Q: What does RPBE//rev-vdW-DF2 give for the reaction MoBr4* → MoBr3* + Br* on Si-terminated Mo3Si(110) (remark: it probably has a faster way to split)?
A: The reaction barrier measured from the adsorbed reactant is 0.31 eV and the TS energy vs. gas-phase reactant is -1.42 eV.

Q: What does optB88-vdW//rev-vdW-DF2 give for CH2CH* dissociation to CH2C* and H* on Mo/Si-terminated t-MoSi2(110) (remark: the same calculation in rev-vdW-DF2 missed its lab check)?
A: The reaction barrier measured from the adsorbed reactant is 0.59 eV.

Task: estimate the rev-vdW-DF2 result for CH3C(O)CHC(CH2)O* → CH3C(O)CHCCH2* + O* on Mo(321) (remark: this method missed its lab check).
Answer: reaction barrier measured from the adsorbed reactant 0.69 eV

Q: What does RPBE//rev-vdW-DF2 give for detachment of CH2CHCCH2 from surface-bound Rh(CH2CHCCH2), with both CH2CHCCH2 and Rh staying adsorbed, on Rh(111) (remark: the saddle has no imaginary mode on a rigid slab)?
A: The reaction barrier measured from the adsorbed reactant is 0.33 eV.

Task: estimate the r²SCAN+rVV10//rev-vdW-DF2 result for CHC(O)CF(O)O* → CHC(O)CFO* + O* on Cu(111) (remark: the same calculation in rev-vdW-DF2 missed its lab check).
Answer: reaction barrier measured from the adsorbed reactant 0.35 eV

Task: estimate the r²SCAN+rVV10//rev-vdW-DF2 result for surface decomposition of SiClI3* to SiI3* + Cl* on the Si termination of TiSi2(111) in the C54 phase (remark: the same calculation in rev-vdW-DF2 missed its lab check; only an estimate, as no saddle converged).
Answer: reaction barrier measured from the adsorbed reactant 0.48 eV and TS energy vs. gas-phase reactant -0.20 eV

Q: What does r²SCAN+rVV10//rev-vdW-DF2 give for the reaction Ru(acac)2(CO)2* → Ru(acac)(CO)2* + acac* on Ru(0001) (acac: acetylacetonate) (remark: the same calculation in rev-vdW-DF2 missed its lab check; DFT didn't follow the whole path)?
A: The reaction barrier measured from the adsorbed reactant is 0.76 eV and the TS energy vs. gas-phase reactant is -2.94 eV.

Q: What does RPBE//rev-vdW-DF2 give for the reaction CHCF2* → CCF2* + H* on Ir(111)?
A: The reaction barrier measured from the adsorbed reactant is 0.44 eV.